Computed values

α-cristobalite SiO2(101) with 4.9 single silanols per nm², reaction Ni(CO)4 → Ni(CO)3* + CO (neutral ligand's displacement), 1.63 nm² cell by transition-state theory on ωB97M-V//r2SCAN+rVV10 (remark: not checked against measurements) => decadic logarithm of the rate per available site in 1/s, from the gas phase over the barrier, at 1 Torr and 100 °C -4.6, decadic logarithm of the rate per available site in 1/s, from the gas phase over the barrier, at 1 Torr and 200 °C -3.0, decadic logarithm of the rate per available site in 1/s, from the gas phase over the barrier, at 1 Torr and 300 °C -2.0, decadic logarithm of the rate per available site in 1/s, from the gas phase over the barrier, at 1 Torr and 400 °C -1.3, log10 of the rate coefficient in s⁻¹ for crossing the barrier out of the adsorbed state at 100 °C 1.1, log10 of the rate coefficient in s⁻¹ for crossing the barrier out of the adsorbed state at 200 °C 3.8